{"formula": "Sr5Au2Sn5", "sg": "C2/m", "case": "neutral Sr-on-Sn antisite (8-fold site), 36-atom cell", "xc": "GGA-PBEsol", "remark": "doubtful: a label or description may not fit the structure that was computed", "average DOS within approximately ±0.4 eV of the Fermi level [states/eV per atom]": 0.477}
{"formula": "tetragonal RhMnCaP2", "sg": "I-4m2", "case": "neutral vacant rhodium site (Va_Rh), 25-atom cell", "xc": "GGA-PBEsol", "average DOS within approximately ±0.4 eV of the Fermi level [states/eV per atom]": 0.619}
{"formula": "rhombohedral AgPd2IrO6", "sg": "R3", "xc": "DFT-LDA", "average DOS within approximately ±0.4 eV of the Fermi level [states/eV per atom]": 0.644}
{"formula": "tetragonal MoW4", "sg": "I4/m", "case": "vanadium on the molybdenum site, 1 in 5", "xc": "r²SCAN", "average DOS within approximately ±0.4 eV of the Fermi level [states/eV per atom]": 0.453}
{"formula": "tetragonal TiZr3N4", "sg": "I4/mmm", "case": "carbon on the nitrogen site (C_N) (next to 1 Ti and 5 Zr), 1 in 16", "xc": "r²SCAN", "average DOS within approximately ±0.4 eV of the Fermi level [states/eV per atom]": 0.376}
{"formula": "tetragonal NbTaTi2C4", "sg": "I4/mmm", "case": "neutral vacant carbon site (Va_C) (next to 1 Nb, 1 Ta and 4 Ti), 32-atom cell", "xc": "r²SCAN", "average DOS within approximately ±0.4 eV of the Fermi level [states/eV per atom]": 0.302}
{"formula": "tetragonal Ga7CuBa2", "sg": "P4mm", "case": "neutral vacant gallium site (Va_Ga) (site 3 of 5), 30-atom cell", "xc": "r²SCAN", "average DOS within approximately ±0.4 eV of the Fermi level [states/eV per atom]": 0.376}
{"formula": "CaScPt2Al", "sg": "I-4m2", "case": "neutral Al-on-Ca antisite, 25-atom cell", "xc": "r²SCAN", "average DOS within approximately ±0.4 eV of the Fermi level [states/eV per atom]": 0.500}
{"formula": "tetragonal Al2PtCo", "sg": "P4/mmm", "xc": "r2SCAN+rVV10", "average DOS within approximately ±0.4 eV of the Fermi level [states/eV per atom]": 0.353}
{"formula": "tetragonal Ga2Cu5Mg", "sg": "P4/mmm", "case": "neutral oxygen interstitial (O_i), 32-atom cell", "xc": "r²SCAN", "average DOS within approximately ±0.4 eV of the Fermi level [states/eV per atom]": 0.249}
{"formula": "hexagonal Al5Mn", "sg": "P6322", "xc": "HSE", "average DOS within approximately ±0.4 eV of the Fermi level [states/eV per atom]": 0.235}
{"formula": "Ni5Ge3", "sg": "P63/mcm", "case": "neutral Ni vacancy (5-fold site), 32-atom cell", "xc": "AM05", "average DOS within approximately ±0.4 eV of the Fermi level [states/eV per atom]": 0.439}